Calculated properties

Formula; Symmetry; Functional; Electronic density of states near the Fermi level (within about 0.4 eV) [states/eV per atom]
NbMoCN; Pmn21; PBEsol; 0.365